Calculations on NaCl-type lanthanum antimonide with DFT (PBEsol) yield a C44 of 17.99 GPa. Calculations on NbMoCu6 (P-6m2) (at 8 GPa) with DFT (PBEsol) yield a D(E) averaged from about 0.2 eV below to about 0.2 eV above EF of 0.855 states/eV per atom. Calculations on Sc5InN6 (C2/m) (+1% biaxial strain in the (100) plane) with WC yield a volume per atom of 12 Å³/atom. Experimentally, Si0.5Ge0.5 (alloy, amorphous) has an optical gap of 1.43 eV (film, hydrogenated a-Si,Ge:H, about 50 at.% Ge, magnetron sputtered, Tauc plot). Calculations on ordered Si0.5Ge0.5 (P3m1) (-1.5% uniaxial strain along [1-100]) with GFN1-xTB (tight binding) yield a calculated VBM–CBM gap of 0.2 eV.